First-principles data

At the transition-state theory on r²SCAN+rVV10 level, the reaction [C5H7O2]* + HfCp(OMe)3 → OMe* + [C5H7O2]Hf(C5H5)(OMe)2 (HfCp(OMe)3 = (cyclopentadienyl)trimethoxohafnium) at a full inhibitor layer of acetylacetone (enol) (bound by Hacac + NH2* → C5H7O2* + NH3; 3.4 per nm²), less one molecule per cell, on amorphous Si3N4 with surface densities of 4.3 NH2 and 4.3 NH per nm² (1.16 nm² cell, gas at 10 Pa) (remark: not checked against measurements; an unconfirmed saddle; its edge-sharing tetrahedra may be unusually reactive; one patch of a glass that a learned potential made; the slab has a lower form; with estimated vibrations) shows a log10 of the first-order pre-exponential factor for reaction of the adsorbed species in s⁻¹ at 250 °C of 13.1 and a log10 of the rate constant from the adsorbed state in s⁻¹ at 250 °C of -13.4.
At the transition-state theory on r²SCAN+rVV10 level, the reaction [C2H3O2]* + HfCp(OMe)3 → OMe* + [C2H3O2]Hf(C5H5)(OMe)2* (HfCp(OMe)3 = (cyclopentadienyl)trimethoxohafnium) at a full inhibitor layer of acetic acid (bound by AcOH → C2H3O2* + ½ H2; 7.6 per nm²), less one molecule per cell, on bare Ru(0001) (1.57 nm² cell, gas at 10 Pa) (remark: not checked against measurements; from a constrained structure, not a true saddle; with estimated vibrations) shows a log10 of the first-order pre-exponential factor for reaction of the adsorbed species in s⁻¹ at 250 °C of 8.4 and a log10 of the rate constant from the adsorbed state in s⁻¹ at 250 °C of 0.8.
According to transition-state theory on r²SCAN+rVV10, the reaction [C5H7O2]* + Mo(PhEt)2 → [C5H7O2]Mo(PhEt)* + PhEt (Mo(PhEt)2 = bis(ethylbenzene)molybdenum) at a full inhibitor layer of acetylacetone (enol) (bound by Hacac → C5H7O2* + ½ H2; 2.7 per nm²) on bare W(110) (1.48 nm² cell, gas at 10 Pa) (remark: not checked against measurements; from a constrained structure, not a true saddle; the constraint may raise the top; with estimated vibrations) has a log10 of the first-order pre-exponential factor for reaction of the adsorbed species in s⁻¹ at 250 °C of 11.6 and a log10 of the rate constant from the adsorbed state in s⁻¹ at 250 °C of -20.9.